Computed values

When La2Rh4GaGe3 (space group P-4m2, No. 115) is calculated with r²SCAN, the dNN(Rh–Ge) is 2.47 Å, the dNN(Rh–Ga) is 2.51 Å and the dNN(La–Rh) is 3.25 Å.
We ran r²SCAN on Ba2Zn5Ge (space group Cmcm, No. 63) and found that its dNN(Zn–Ge) is 2.57 Å, its first-neighbor distance r(Zn–Zn) is 2.58 Å and its dNN(Ba–Zn) is 3.27 Å.
We ran r2SCAN+rVV10 on C2H6Se2 (space group Fdd2, No. 43) and found that its dNN(C–H) is 1.09 Å and its dNN(C–Se) is 1.96 Å.
When ScAl2Si2 (space group P-3m1, No. 164) is calculated with r²SCAN, the dNN(Al–Si) is 2.47 Å and the dNN(Sc–Si) is 2.84 Å.